Calculated properties

We ran a hydrogen-like model (on r²SCAN's band mass) on O at the N position in YSc₅N₆ (C2/m) (remark: a hydrogen-like estimate) and found that its HSE06 trap depth of the deepest defect level, relative to the nearest band edge is 0.00 eV and its HSE06 oxygen donor ionization energy is 0.00 eV.
We ran the study of a defect in HSE06 (with r²SCAN+rVV10's lattice and size correction) on Nb at the Sn position in CdGa₂SnAs₄ (I4̄2m) and found that its HSE06 trap depth of the deepest defect level, relative to the nearest band edge is 0.17 eV and its HSE06 niobium donor ionization energy is 0.47 eV.
We ran the study of a defect in HSE06 (with r²SCAN+rVV10's lattice and size correction) on Si on Al's site in AlNbCl8 (Cmcm) and found that its HSE06 trap depth of the deepest defect level, relative to the nearest band edge is 0.96 eV and its dopant donor level below the CBM (HSE06) is 0.96 eV.
We ran a hydrogen-like model (on r²SCAN's band mass) on Se at the As position in luzonite-type Ga₀.₇₅Al₀.₂₅As (remark: a hydrogen-like estimate) and found that its HSE06 trap depth of the deepest defect level, relative to the nearest band edge is 0.01 eV and its HSE06 selenium donor ionization energy is 0.01 eV.
We ran the study of a defect in HSE06 (with r²SCAN's lattice and size correction) on an interstitial H atom in Zn₂Ti₃O₈ (P4₃32) and found that its HSE06 trap depth of the deepest defect level, relative to the nearest band edge is 0.60 eV, its HSE06 donor level of Hi below the conduction band minimum is 0.60 eV and its formation energy of interstitial H⁺ at the valence band maximum (HSE06, relative to H₂ gas) is -2.74 eV.
We ran the study of a defect in HSE06 (with r²SCAN+rVV10's lattice and size correction) on an interstitial H atom in Tl₂HgSiTe₄ (I4̄2m) and found that its HSE06 trap depth of the deepest defect level, relative to the nearest band edge is 0.11 eV and its HSE06 donor level of Hi below the conduction band minimum is 0.11 eV.
When Ge at the In position in cubic In₂O₃ is calculated with a hydrogen-like model (on r²SCAN's band mass) (remark: a hydrogen-like estimate), the HSE06 trap depth of the deepest defect level, relative to the nearest band edge is 0.03 eV and the HSE06 germanium donor ionization energy is 0.03 eV.
When F at the O position in Ca₂VO₄Cl (Pbcm) is calculated with the study of a defect in HSE06 (on r²SCAN's structures), the HSE06 trap depth of the deepest defect level, relative to the nearest band edge is 2.11 eV and the dopant donor level below the CBM (HSE06) is 2.11 eV.
We ran the study of a defect in HSE06 (with r²SCAN's lattice and size correction) on Sb at the Ca position in Ca₄ZrN₄ (P1̄) and found that its HSE06 trap depth of the deepest defect level, relative to the nearest band edge is 0.91 eV.
When In at the Zn position in ZnO is calculated with a hydrogen-like model (on r²SCAN's band mass) (remark: a hydrogen-like estimate), the HSE06 trap depth of the deepest defect level, relative to the nearest band edge is 0.03 eV and the HSE06 indium donor ionization energy is 0.03 eV.
We ran a hydrogen-like model (on r²SCAN+rVV10's band mass) on Br at the Se position in Ca₃MgSe₄ (P4/mmm) (remark: a hydrogen-like estimate) and found that its HSE06 trap depth of the deepest defect level, relative to the nearest band edge is 0.01 eV and its dopant donor level below the CBM (HSE06) is 0.01 eV.
We ran the study of a defect in HSE06 (with r²SCAN's lattice and size correction) on F at the O position in ordered Sr₀.₅Ca₀.₅UO₄ (R3̄m) and found that its HSE06 trap depth of the deepest defect level, relative to the nearest band edge is 1.02 eV and its dopant donor level below the CBM (HSE06) is 1.02 eV.
When Al at the Mg position in Mg₂Ga₂SeS₄ (P3̄m1) is calculated with a hydrogen-like model (on r²SCAN+rVV10's band mass) (remark: a hydrogen-like estimate), the HSE06 trap depth of the deepest defect level, relative to the nearest band edge is 0.03 eV and the HSE06 aluminum donor ionization energy is 0.03 eV.
We ran the study of a defect in HSE06 (on r²SCAN's structures) on Ca at the Na position in α-NaVO₃ and found that its HSE06 trap depth of the deepest defect level, relative to the nearest band edge is 1.20 eV and its dopant donor level below the CBM (HSE06) is 1.20 eV.
We ran the study of a defect in HSE06 (with r²SCAN's lattice and size correction) on interstitial Zr in Pb2ZrTiO6 (I4mm) and found that its HSE06 trap depth of the deepest defect level, relative to the nearest band edge is 0.66 eV.
When P at the Ti position in Ti₇Sn₃O₂₀ (Cmmm) is calculated with the study of a defect in HSE06 (with r²SCAN's lattice and size correction), the HSE06 trap depth of the deepest defect level, relative to the nearest band edge is 0.34 eV and the HSE06 phosphorus donor ionization energy is 0.34 eV.
When an interstitial Co atom in ordered LiTa₀.₅Nb₀.₅O₃ (R3) is calculated with the study of a defect in HSE06 (with r²SCAN's lattice and size correction), the HSE06 trap depth of the deepest defect level, relative to the nearest band edge is 2.45 eV.
We ran the study of a defect in HSE06 (with r²SCAN+rVV10's lattice and size correction) on an interstitial Fe atom in Ag₂HgSiSe₃S (Cm) and found that its HSE06 trap depth of the deepest defect level, relative to the nearest band edge is 0.40 eV.
When O at the N position in hexagonal antiperovskite Ba₃SbN (P6₃/mmc) is calculated with a hydrogen-like model (on r²SCAN+rVV10's band mass) (remark: a hydrogen-like estimate), the HSE06 trap depth of the deepest defect level, relative to the nearest band edge is 0.01 eV and the dopant donor level below the CBM (HSE06) is 0.01 eV.
When Bi at the Zn position in ZnIn₂SnP₄ (I4̄2m) is calculated with the study of a defect in HSE06 (with r²SCAN's lattice and size correction), the HSE06 trap depth of the deepest defect level, relative to the nearest band edge is 0.24 eV.
When interstitial Si in ceria (CeO2) (Fm-3m) is calculated with the study of a defect in HSE06 (with r²SCAN's lattice and size correction), the HSE06 trap depth of the deepest defect level, relative to the nearest band edge is 0.70 eV.
We ran a hydrogen-like model (on r²SCAN+rVV10's band mass) on S on As's site in Ga4SbAs3 (P-43m) (remark: a hydrogen-like estimate) and found that its HSE06 trap depth of the deepest defect level, relative to the nearest band edge is 0.01 eV and its HSE06 sulfur donor ionization energy is 0.01 eV.
We ran a hydrogen-like model (on r²SCAN+rVV10's band mass) on Br at the Se position in PbBi₂Se₄ (R3̄m) (remark: a hydrogen-like estimate) and found that its HSE06 trap depth of the deepest defect level, relative to the nearest band edge is 0.00 eV and its HSE06 bromine donor ionization energy is 0.00 eV.
We ran the study of a defect in HSE06 (on r²SCAN's structures) on F on O's site in Rb2U2O7 (P21/c) and found that its HSE06 trap depth of the deepest defect level, relative to the nearest band edge is 1.47 eV and its dopant donor level below the CBM (HSE06) is 1.47 eV.